DFT results

The (104) surface of Sc3TiPd4 in P4/mmm was studied in DFT (r2SCAN), where its surface energy equals 1.3 J/m².
a holmium hexaboride(211) slab in Pm3̄m was studied in DFT (r2SCAN), where its surface energy equals 1.8 J/m².
a SnPd₂Se₃(101̄1) slab in P3̄m1 was studied in DFT (r2SCAN), where its surface energy equals 0.4 J/m².
Within DFT (r2SCAN), the (001) surface of Li2LaNb2O7 in I4/mmm is found to have a surface energy of 0.8 J/m².
The (010) surface of Cs2SiSe4 in C2/m was studied in r²SCAN+rVV10, where its surface energy equals 0.2 J/m².
Within r²SCAN+rVV10, a CdYCsSe₃(110) slab in Cmcm is found to have a surface energy of 0.5 J/m².
a BaSiP₂(101) slab in I4̄2d was studied in DFT (r2SCAN), where its surface energy equals 0.7 J/m².
a NbTi₅C₃(101̄) slab in C2/m was studied in r²SCAN+rVV10, where its surface energy equals 3.0 J/m².